Simulation summary

* a single Ge adatom on bare TiC(100): rev-vdW-DF2 (remark: not checked against measurements) adsorption energy relative to the free atom (negative = bound) -3.445 eV
* single Fe adatom on clean RuAl(110): r2SCAN+rVV10 (remark: this method missed its lab check on metal adatoms; the program warned about an electronic state; the slab's magnetism may be an artefact) adsorption energy relative to the free atom (negative = bound) -4.162 eV
* lone Cu atom adsorbed on Al(111) with both in-plane lattice constants expanded by 1.5%: r2SCAN+rVV10 (remark: this method missed its lab check on metal adatoms) adsorption energy relative to the free atom (negative = bound) -3.141 eV
* individual osmium atom on a bare (0001)-oriented alpha-Al$_2$O$_3$ substrate: PBEsol (remark: the same calculation in r2SCAN+rVV10 missed its lab check on metal adatoms) adsorption energy relative to the free atom (negative = bound) -2.196 eV
* germanium adatom on iridium (100): PBEsol (remark: not checked against measurements) adsorption energy relative to the free atom (negative = bound) -6.472 eV
* a single Au adatom on graphene under 3% of biaxial tension: PBEsol (remark: the same calculation in r2SCAN+rVV10 missed its lab check on metal adatoms) adsorption energy relative to the free atom (negative = bound) -0.491 eV
* manganese adatom on rhodium (111): RPBE (remark: the same calculation in r2SCAN+rVV10 missed its lab check on metal adatoms) adsorption energy relative to the free atom (negative = bound) -3.054 eV
* S adatom on single-layer 1T-ZrS$_2$: PBEsol (remark: not checked against measurements) adsorption energy relative to the free atom (negative = bound) -2.847 eV
* a single Ga adatom on Ta(110): PBEsol (remark: the same calculation in r2SCAN+rVV10 missed its lab check on metal adatoms) adsorption energy relative to the free atom (negative = bound) -3.625 eV
* a single O adatom on Au(100): RPBE (remark: not checked against measurements) adsorption energy relative to the free atom (negative = bound) -2.565 eV
* Zr_1 on monolayer WS$_2$: HSE06+D3(BJ)//r2SCAN+rVV10 (remark: the same calculation in r2SCAN+rVV10 missed its lab check on metal adatoms; the adatom is metastable, as it's lower once it enters or rearranges the surface) adsorption energy relative to the free atom (negative = bound) -2.488 eV
* gold adatom on molybdenum (100): RPBE (remark: the same calculation in r2SCAN+rVV10 missed its lab check on metal adatoms) adsorption energy relative to the free atom (negative = bound) -3.450 eV
* sulfur adatom on rhenium (0001): r2SCAN+rVV10 (remark: not checked against measurements) adsorption energy relative to the free atom (negative = bound) -6.038 eV
* a single S adatom on Hf(0001): RPBE (remark: not checked against measurements; the program warned about an electronic state; the slab's magnetism may be an artefact) adsorption energy relative to the free atom (negative = bound) -6.273 eV
* a single Ru adatom on Si(100)-(2×1), with one H on each dimer atom: rev-vdW-DF2 (remark: the same calculation in r2SCAN+rVV10 missed its lab check on metal adatoms; the adatom is metastable, as it's lower once it enters or rearranges the surface; it lies within the top layers, so is no ordinary adatom; functionals disagree on its spin) adsorption energy relative to the free atom (negative = bound) -4.975 eV
* a single Al adatom on Pd(100): RPBE (remark: the same calculation in r2SCAN+rVV10 missed its lab check on metal adatoms; the slab's magnetism may be an artefact) adsorption energy relative to the free atom (negative = bound) -4.934 eV
* a single Y adatom on W(110): r2SCAN+rVV10 (remark: this method missed its lab check on metal adatoms) adsorption energy relative to the free atom (negative = bound) -5.517 eV
* a single Ta adatom on Cu(100) under 3% of biaxial compression: RPBE (remark: the same calculation in r2SCAN+rVV10 missed its lab check on metal adatoms; functionals disagree on its spin) adsorption energy relative to the free atom (negative = bound) -3.840 eV
* single Fe adatom on clean GaN(10-10): r2SCAN+rVV10 (remark: this method missed its lab check on metal adatoms; a lower site may have been missed; the adatom is metastable, as it's lower once it enters or rearranges the surface) adsorption energy relative to the free atom (negative = bound) -2.874 eV
* lone Al atom adsorbed on Pt(111) with both in-plane lattice constants expanded by 3%: RPBE (remark: the same calculation in r2SCAN+rVV10 missed its lab check on metal adatoms; the program warned about an electronic state) adsorption energy relative to the free atom (negative = bound) -4.641 eV
* single Co adatom on fcc Co(111): RPBE (remark: the same calculation in r2SCAN+rVV10 missed its lab check on metal adatoms) adsorption energy relative to the free atom (negative = bound) -3.457 eV
* a single Au adatom on Ru(0001) under 1.5% of biaxial compression: r2SCAN+rVV10 (remark: this method missed its lab check on metal adatoms) adsorption energy relative to the free atom (negative = bound) -3.711 eV
* single vanadium adatom on the clean (001) face of tetragonal W$_2$N isostructural with β-Mo$_2$N: rev-vdW-DF2 (remark: the same calculation in r2SCAN+rVV10 missed its lab check on metal adatoms; the adatom is metastable, as it's lower once it enters or rearranges the surface; functionals disagree on its spin; the surface is metastable, as it has a lower form) adsorption energy relative to the free atom (negative = bound) -4.421 eV
* a single W adatom on Zn(0001): r2SCAN+rVV10 (remark: this method missed its lab check on metal adatoms) adsorption energy relative to the free atom (negative = bound) -3.088 eV
* a single Zn adatom on bare GaAs(110): PBEsol (remark: the same calculation in r2SCAN+rVV10 missed its lab check on metal adatoms) adsorption energy relative to the free atom (negative = bound) -0.974 eV
* Pt adatom on single-layer 1T-PtS$_2$: HSE06+D3(BJ)//r2SCAN+rVV10 (remark: the same calculation in r2SCAN+rVV10 missed its lab check on metal adatoms) adsorption energy relative to the free atom (negative = bound) -2.955 eV
* Si_1 on monolayer MoSe$_2$: rev-vdW-DF2 (remark: not checked against measurements; functionals disagree on its spin) adsorption energy relative to the free atom (negative = bound) -1.343 eV